According to ωB97X-D3(BJ), the abstraction reaction Ga(C<sub>2</sub>H<sub>5</sub>)<sub>3</sub> + F → Ga(CH<sub>3</sub>CH)(C<sub>2</sub>H<sub>5</sub>)<sub>2</sub> + HF in the gas phase has a Hirshfeld charge of Ga in the first product of 0.46 e, a d(F–H) of the new bond in the second product of 0.93 Å, a Mayer's bond order for the new fluorine-hydrogen bond in the second-listed product of 0.97 and a Hirshfeld charge at the F center of the second product of -0.22 e.